First-principles data

CuBC4N4 (space group P-43m), Hf dopant on a Cu site (Hf_Cu), 1 in every 4 substituted; SCAN+rVV10; total spin magnetic moment of the cell: 1 μ_B; highest spin magnetic moment among all atomic sites: 0.404 μ_B
Lu2Si2O7 (space group P41212), neutral Si vacancy, 44-atom cell; AM05; total spin magnetic moment of the cell: 1.999 μ_B; highest spin magnetic moment among all atomic sites: 0.720 μ_B
cubic BAs (space group F-43m), Au substituting for B, 1 in 27; WC; total spin magnetic moment of the cell: 0.000 μ_B; highest spin magnetic moment among all atomic sites: 0.000 μ_B
Mg2CuAs2O8 (space group P-1), neutral F at an interstitial site (F_i), supercell of 26 atoms; PBEsol+U+D3(BJ); total spin magnetic moment of the cell: 1 μ_B; highest spin magnetic moment among all atomic sites: 0.671 μ_B
In4Al3P7 (space group R3m), neutral vacancy on the In sublattice (V_In) (site 4 of 4), supercell of 42 atoms; PBEsol (remark: doubtful); total spin magnetic moment of the cell: 0.164 μ_B; highest spin magnetic moment among all atomic sites: 0.065 μ_B
MgVO3 (space group Cmcm), Se substituting for Mg, 1 in 8; TASK; total spin magnetic moment of the cell: 6 μ_B; highest spin magnetic moment among all atomic sites: 1.128 μ_B
Lu2AlNbO7 (space group Cm), neutral Lu vacancy, 33-atom cell; r²SCAN (remark: doubtful: two programs disagree under PBEsol); total spin magnetic moment of the cell: 3 μ_B
Zn7S2Se5 (space group Cm), neutral vacancy on the Zn sublattice (V_Zn) (site 6 of 7), supercell of 42 atoms; PBEsol (remark: doubtful: the moment doesn't fit the electron count, so bands are partly filled on this k-mesh); total spin magnetic moment of the cell: 0.755 μ_B; highest spin magnetic moment among all atomic sites: 0.085 μ_B
GeCu2O4 (space group C2/c), Fe dopant on a Cu site (Fe_Cu), 1 in every 8 substituted; r²SCAN (remark: doubtful: the moment doesn't fit the electron count, so bands are partly filled on this k-mesh); total spin magnetic moment of the cell: 3.528 μ_B; highest spin magnetic moment among all atomic sites: 3.752 μ_B
HfTi2GeO8 (space group Immm), P substituting for O (next to 1 Hf and 2 Ti), 1 in 32; Hartree-Fock (remark: doubtful: the cell isn't fully relaxed); total spin magnetic moment of the cell: 1 μ_B; highest spin magnetic moment among all atomic sites: 1.161 μ_B
RhTe6Br3 (space group R-3c), S dopant on a Br site (S_Br), 1 in every 12 substituted; rVV10 (remark: doubtful); total spin magnetic moment of the cell: 0.498 μ_B; highest spin magnetic moment among all atomic sites: 0.058 μ_B
MgZnO2 (space group P-421m), neutral Mg vacancy (site 2 of 2), 32-atom cell; TASK; total spin magnetic moment of the cell: 1.987 μ_B; highest spin magnetic moment among all atomic sites: 0.418 μ_B
HfVBr6 (space group P-31m), neutral Li at an interstitial site (Li_i), supercell of 24 atoms; r²SCAN; total spin magnetic moment of the cell: 7.998 μ_B; highest spin magnetic moment among all atomic sites: 2.478 μ_B
scheelite-type SrMoO4 (space group I41/a), Ir substituting for Sr, 1 in 4; vdW-DF-cx; total spin magnetic moment of the cell: 1 μ_B; highest spin magnetic moment among all atomic sites: 0.700 μ_B
In2GaAlN4 (space group I-4), Cd dopant on an In site (Cd_In) (site 1 of 2), 25% Cd substitution; SCAN; total spin magnetic moment of the cell: 1 μ_B; highest spin magnetic moment among all atomic sites: 0.247 μ_B
KVCl6 (space group F-43m), neutral V vacancy, 32-atom cell; HSE12s; total spin magnetic moment of the cell: 1 μ_B; highest spin magnetic moment among all atomic sites: 1.028 μ_B
Bi2Si3O9 (space group P6_3/m), Au dopant on a Si site (Au_Si), 1 in every 6 substituted; PBEsol; total spin magnetic moment of the cell: 0.999 μ_B; highest spin magnetic moment among all atomic sites: 0.254 μ_B
HfS3 (space group P2_1/m), Si dopant on a S site (Si_S) (site 3 of 3), 1 in every 24 substituted; rVV10; total spin magnetic moment of the cell: 2 μ_B; highest spin magnetic moment among all atomic sites: 0.583 μ_B
HfSn2Se6 (space group P-3m1), neutral vacancy on the Se sublattice (V_Se) (site 1 of 3), supercell of 36 atoms; rVV10 (remark: doubtful: the moment doesn't fit the electron count, so bands are partly filled on this k-mesh); total spin magnetic moment of the cell: 0.595 μ_B; highest spin magnetic moment among all atomic sites: 0.067 μ_B
Cu3V2O8 (space group P21/c), P substituting for O (site 2 of 4), 1 in 16; r²SCAN (remark: not the ground state); total spin magnetic moment of the cell: 3 μ_B; highest spin magnetic moment among all atomic sites: 0.547 μ_B
NbW2ReSe8 (space group Imm2, No. 44), neutral rhenium-on-selenium antisite (site 1 of 4), 24 atoms per supercell; OFR2; total spin magnetic moment of the cell: 2.998 μ_B; highest spin magnetic moment among all atomic sites: 2.271 μ_B
AuAgF6 (space group P312), neutral vacancy on the F sublattice (V_F), supercell of 24 atoms; PBEsol; total spin magnetic moment of the cell: 1 μ_B; highest spin magnetic moment among all atomic sites: 0.366 μ_B
GaN, Mo dopant on a Ga site (Mo_Ga), 1 in every 18 substituted; PBEsol (remark: doubtful: the moment doesn't fit the electron count, so bands are partly filled on this k-mesh); total spin magnetic moment of the cell: 1.518 μ_B; highest spin magnetic moment among all atomic sites: 0.815 μ_B
ilmenite MgTiO3, Ag dopant on a Ti site (Ag_Ti), 1 in every 8 substituted; vdW-DF-cx; total spin magnetic moment of the cell: 1 μ_B; highest spin magnetic moment among all atomic sites: 0.317 μ_B